Simulation summary

VTi3C2P2 in P3m1, trigonal, neutral vanadium on the Ti site (site 3 of 3), 32-atom host supercell, chemical potentials taken from the elemental phases; SCAN+rVV10 (remark: doubtful: it includes the strain energy of another functional's geometry); formation energy E_f: 0.77 eV
TaNbMo2C2 in P3m1, neutral C vacancy (next to 3 Mo and 3 Ta), 24-atom cell, from the pure elements; HSE (remark: doubtful: it includes the strain energy of another functional's geometry); formation energy E_f: 2.77 eV
Al6NiRu3 in Amm2, orthorhombic, neutral vacancy on the Ru sublattice (V(Ru)) (next to 9 Al, 4 Ni and 1 Ru), 30-atom host supercell, chemical potentials taken from the elemental phases; r2SCAN+SOC (remark: doubtful: it includes the strain energy of another functional's geometry); formation energy E_f: 1.69 eV
Sc2Bi3SbTe9 in P1, neutral Bi vacancy (site 1 of 3), 30-atom cell, from the pure elements; r2SCAN+D3(BJ)-ATM; formation energy E_f: 2.08 eV